| formula | symmetry | method | remark | formation enthalpy [eV/atom] | experiment |
|---|---|---|---|---|---|
| Br5ClCs2Rh | I4mm | AM05 | doubtful: it includes the strain energy of another functional's geometry | -1.07 | - |
| C2Ti3V | R-3m | DFT-r2SCAN | - | -0.71 | - |
| Na2SrPbCl6 | R3 | PET-OMat-S (machine-learned potential) | - | -1.98 | - |
| MoSbZn | I4mm | DFT-HSE06 | doubtful: it includes the strain energy of another functional's geometry | 0.17 | - |
| S5SeTaV2 | P3m1 | HSE06+D3(BJ) | doubtful | -1.13 | - |
| Al3CuIr2Zr3 | P-62m | DFT-HSE06 | doubtful: it includes the strain energy of another functional's geometry | -0.87 | - |
| post-perovskite CaO3Pt | - | revTPSS | doubtful: it includes the strain energy of another functional's geometry | -1.59 | - |
| AsGeNa | P3m1 | DFT-PBEsol | - | -0.25 | - |
| Si4TaTi | Amm2 | DFT-r2SCAN | - | -0.41 | - |
| AlGeMg2P | P2_1/m | DFT-r2SCAN | - | -0.38 | - |
| Al5N2Sb3 | Imm2 | r²SCAN+D4 | doubtful: it includes the strain energy of another functional's geometry | -0.42 | - |
| GeHf4Ni | I422 | MS-PBEl | doubtful: it includes the strain energy of another functional's geometry | -0.48 | - |
| GaKO2 | P6_3/mmc | DFT-PBEsol | - | -1.77 | - |
| Al4Ba2GeSi3 | P-4m2 | revTPSS | - | -0.32 | - |
| RuPt5 | Cmmm | MACE-MPA-0 (machine-learned potential) | - | 0.01 | - |
| Hf3Se8Te | R-3m | rVV10 | - | -0.92 | - |
| AlAs2Ga2InN2 | Pm | rMS-RPBEl | - | -0.19 | - |
| MgO6TeTi | P312 | RPA@r²SCAN | - | -2.25 | - |
| HfSi | Cmcm | DFT-PBEsol | - | -0.90 | HfSi (Pnma): formation enthalpy = -142 kJ/mol (298 K) |
| ordered Sn1.5Si1.5C | P3m1 | DFT-r2SCAN | - | 0.26 | - |
| CaN2Sn | P4/nmm | DFT (LDA) | doubtful: it includes the strain energy of another functional's geometry | -0.55 | - |
| AuInIrZr | F-43m | DFT-PBEsol | - | -0.45 | - |
| CdCu2SnTe4 | I-42m | r²SCAN+D3(BJ) | - | -0.24 | - |
| Au2MgTa | I4/mmm | OFR2 | - | -0.14 | - |
| Ag4Al | C2/m | DFT-r2SCAN | - | -0.03 | - |
| GaO2SeY | P4mm | DFT-r2SCAN | - | -2.49 | - |
| GeMg2Pt2Si3Sr2 | C2 | WC | - | -0.71 | - |
| NbSi4Ti | F222 | DFT-PBEsol | - | -0.67 | - |
| BaCaNi2Sb4V2 | C222 | AM05 | doubtful: it includes the strain energy of another functional's geometry | -0.34 | - |
| Cu2MgGeTe4 | I-42m | DFT-r2SCAN | - | -0.34 | - |
| Al5Ti3 | Pmmm | MACE-MPA-0 (machine-learned potential) | - | -0.41 | - |
| CoMo4Nb | Cmm2 | DFT-HSE06 | doubtful: a missing or small moment may come from starting with too little spin, or none | 0.19 | - |